We ran HISS+SOC on orthorhombic Ni2LaPO in Cmcm and found that its V/N is 13.5 Å³ per atom.